Calculated properties

Al4GeO8 in C2/m, no. 12, +2% uniaxial strain along [100], other dimensions held
functional: r2SCAN
remark: without LO-TO splitting
maximum zone-center phonon frequency (no LO-TO splitting): 898 cm-1

Cd2Al in Cmmm
functional: HSE06
remark: without LO-TO splitting
maximum zone-center phonon frequency (no LO-TO splitting): 187 cm-1

Pt4NbV3 in I4/mmm, no. 139, on the lattice of Co4NbV3
functional: r2SCAN
DOS within ~0.2 eV of E_F: 0.613 states/eV per atom

CuZrSe2 in P-3m1
functional: PBEsol
volume per atom: 18 Å3/atom

A15 vanadium-gallium in Pm-3n, no. 223, -1.5% biaxial strain in the (001) plane
functional: r2SCAN
DOS within ~0.2 eV of E_F: 1.570 states/eV per atom
strain energy E_s: 2.027 meV/atom
⟨σ_∥⟩ (tension positive): -2.938 GPa

FrNbN2 in Fd-3m
functional: LDA+SOC
volume per atom: 21 Å3/atom

IBr (iodine monobromide) in Cmcm, no. 63, on the lattice of ICl
functional: HSE06+D3
lowest Γ-point phonon frequency excluding acoustic modes (imaginary reported as negative): 31.39 cm-1

FePTe in P2_1/c, no. 14
functional: MACE-MPA-0 (machine-learned potential)
ΔE_f: -0.3 eV atom⁻¹